## MgCdTe2 in R3m
PET-OMat-S (machine-learned potential) results
volume: 35.4 Å³ per atom

## LaCuAl₃, slab cut parallel to the (100) plane, roughly 8 Å in thickness, outermost Cu sites occupied by Ni
r2SCAN+rVV10 results
computed band gap: 0.00 eV

## Nb₂HfO₆(001) surface in P4₂/mnm, 9.0 Å thick film
GGA-PBEsol results
remark: doubtful: the cells may differ in a second way, such as a distortion that only some of them made, so their differences needn't come from the stated change
ionization potential: 4.54 eV

## MgZnO₂(11-20) surface in R3m, 6.5 Å thick film
GGA-PBEsol results
ionization potential: 5.62 eV

## ZrSi₃O₈ in C2
HSE06@PBE results
computed widest gap near the Fermi level: 6.978 eV
computed gap between filled and empty levels: 6.978 eV

## InGa₄AlN₆(010) surface in Cm, 9.8 Å thick film
GGA-PBE results
electron affinity: 4.41 eV

## PbCdSeTe(11-20) surface in R3m, 8.5 Å thick film
HSE06 hybrid DFT results
computed smallest direct gap: 2.132 eV

## Ru(10-10) surface, 11.6 Å thick film
PET-OMAD-S (machine-learned potential) results
surface energy: 3.19 J/m²

## zinc-blende MgSe(110) surface, 8.4 Å thick film
PBEsol+D3 results
remark: doubtful: it includes the strain energy of another functional's geometry
surface energy: 0.70 J/m²

## VFeBr6 in R3
rev-vdW-DF2 results
remark: not the ground state
lattice constant a: 6.370 Å
lattice constant c: 18.02 Å
density: 4.612 g/cm³
mean distance to the nearest neighbour: 2.515 Å
mean spacing of the layers: 6.006 Å

## HfTaNbC₃ in I4mm
MACE-MPA-0 (machine-learned potential) results
elastic constant C44: 185.7 GPa
Poisson's ratio (Hill average): 0.230
longitudinal speed of sound in a polycrystal: 7.241 km/s
transverse speed of sound in a polycrystal: 4.287 km/s
elastic Debye temperature: 623.1 K

## GaAlB₂N₄ in P3m1
GGA-PBE results
computed smallest direct gap: 3.771 eV

## HgZnSeTe in R3m
PET-MAD-S 1.6 (machine-learned potential) results
energy of formation: -0.46 eV per atom

## Ta₂Nb₂CN₃ in C2/m
MACE-MPA-0 (machine-learned potential) results
energy of formation: -0.93 eV per atom

## RbKRe₄As₄(010) surface in C2/m, 7.9 Å thick film
DFT-LDA results
work function: 4.36 eV

## Ta₂AsP(010) surface in Imm2, 10.1 Å thick film
optB88-vdW results
density of states within about 0.2 eV of the Fermi level: 0.465 states/eV per atom

## Zr₄CN₃ in R-3m
GGA-PBE results
density of states within about 0.4 eV of the Fermi level: 0.278 states/eV per atom

## Ba3Sr in Fm-3m, (110) surface, 13.7 Å film
SevenNet-l3i5 (machine-learned potential) results
surface energy: 0.05 J/m²

## GaAlNAs(11-20) surface in P3m1, 7.0 Å thick film
GGA-PBEsol results
electron affinity: 3.99 eV

## NaCl-type CsI(001) surface, 3.8 Å thick film
DFT-LDA results
electron affinity: 0.71 eV
experimental value: CsI (Pm-3m): electron affinity 0.1 eV

## CoNiO₃ in R-3, Liᵢ (q = 0), 40-atom host supercell, chemical potentials taken from the elemental phases
DFT-LDA results
remark: doubtful: it includes the strain energy of another functional's geometry
defect formation energy: -2.08 eV

## Ga₄AlP₃As₂ in Imm2
WC results
remark: doubtful: it includes the strain energy of another functional's geometry
energy of formation: -0.39 eV per atom

## Cu₂BrCl in P-4m2
PET-OMAD-S+D3(BJ) (machine-learned potential) results
shear modulus (Hill average): 9.49 GPa
Young's modulus (Hill average): 27.17 GPa
energy of mixing from CuCl and CuBr in the F-43m structure: 2.329 meV/atom
Poisson's ratio (Hill average): 0.431
longitudinal speed of sound in a polycrystal: 3.878 km/s
transverse speed of sound in a polycrystal: 1.352 km/s

## beta-MgCl2 in P-3m1
PET-MAD-S 1.6+D3(BJ) (machine-learned potential) results
shear modulus (Hill average): 15.62 GPa
Young's modulus (Hill average): 38.96 GPa
Poisson's ratio (Hill average): 0.247